{"formula": "transition state for conversion of Al(CH3)(OH)2 and H2O into Al(OH)3 and CH4 by homogeneous vapor-phase protonolysis", "case": "reaction path with 2S+1 = 1", "xc": "ωB97X-D3(BJ)", "forming H–C bond length [Å]": 1.49, "Mayer's bond order for the nascent hydrogen-carbon bond": 0.37}
{"formula": "the transition state of the gas-phase protolysis Pt(CH3)2(cod) + (CH3)2NNH2 → Pt(CH3N(CH3)NH)(CH3)(cod) + CH4", "case": "singlet path; cod: 1,5-cyclooctadiene", "xc": "ωB97X-D3(BJ)", "forming H–C bond length [Å]": 1.42, "Mayer's bond order for the nascent hydrogen-carbon bond": 0.50}
{"formula": "transition state of the gas-phase protolysis AlH(CH3CH(CH3)O)(CH3) + H2 → AlH2(CH3CH(CH3)O) + CH4", "case": "reaction path with 2S+1 = 1", "xc": "ωB97X-D3(BJ)", "forming H–C bond length [Å]": 1.48, "Mayer's bond order for the nascent hydrogen-carbon bond": 0.30}
{"formula": "transition state for conversion of Al(CH3)3 and CH3CH2OH into Al(CH3CH2O)(CH3)2 and CH4 by homogeneous vapor-phase protonolysis", "case": "reaction path with 2S+1 = 1", "xc": "ωB97X-D3(BJ)", "forming H–C bond length [Å]": 1.48, "Mayer's bond order for the nascent hydrogen-carbon bond": 0.38}
{"formula": "transition state of the gas-phase silylation MnCp2 + SiH4 → Mn(SiH3)Cp + CpH", "case": "sextet path", "xc": "ωB97X-D3(BJ)", "forming H–C bond length [Å]": 1.42, "Mayer's bond order for the nascent hydrogen-carbon bond": 0.40}
{"formula": "transition state for conversion of BI(CH3)2 and HI into BI2CH3 and CH4 by homogeneous vapor-phase protonolysis", "case": "reaction path with 2S+1 = 1", "xc": "ωB97X-D3(BJ)", "forming H–C bond length [Å]": 1.46, "Mayer's bond order for the nascent hydrogen-carbon bond": 0.28}
{"formula": "the transition state of the gas-phase protolysis Pt(CH3)2CpI + HI → Pt(CH3)CpI2 + CH4", "case": "singlet path, step 1 of 2", "xc": "ωB97X-D3(BJ)", "H–C distance (bond formed in the reaction) [Å]": 1.37, "MBO of the H–C bond that forms in the reaction": 0.40}
{"formula": "transition state for conversion of Pt(CH3)2(CO)2 and CH3CH2OH into Pt(CH3CH2O)(CH3)(CO)2 and CH4 by homogeneous vapor-phase protonolysis", "case": "reaction path with 2S+1 = 1", "xc": "ωB97X-D3(BJ)", "forming H–C bond length [Å]": 1.36, "Mayer's bond order for the nascent hydrogen-carbon bond": 0.52}
{"formula": "transition state for conversion of Ga(C2H5)2(NH2) and NH3 into Ga(C2H5)(NH2)2 and C2H6 by homogeneous vapor-phase protonolysis", "case": "reaction path with 2S+1 = 1", "xc": "ωB97X-D3(BJ)", "forming H–C bond length [Å]": 1.44, "Mayer's bond order for the nascent hydrogen-carbon bond": 0.43}
{"formula": "the transition state of the gas-phase protolysis Al(CH3CH(CH3)O)(CH3)2 + N2H4 → Al(CH3CH(CH3)O)(NH2NH)(CH3) + CH4", "case": "singlet path", "xc": "ωB97X-D3(BJ)", "forming H–C bond length [Å]": 1.42, "Mayer's bond order for the nascent hydrogen-carbon bond": 0.45}
{"formula": "transition state for conversion of SiHI2CH3 and HI into SiHI3 and CH4 by homogeneous vapor-phase protonolysis", "case": "reaction path with 2S+1 = 1", "xc": "ωB97X-D3(BJ)", "forming H–C bond length [Å]": 1.23, "Mayer's bond order for the nascent hydrogen-carbon bond": 0.51}